cesium cyanide (R3m)
functional: LDA
harmonic average of the effective mass of holes over crystal directions: 1.824 mₑ

SiO2 (P6322), -2.4% uniaxial strain along [11-20]
functional: mBJ
remark: doubtful: the cells may differ in a second way, such as a distortion that only some of them made, so their differences needn't come from the stated change
harmonic average of the effective mass of holes over crystal directions: 2.518 mₑ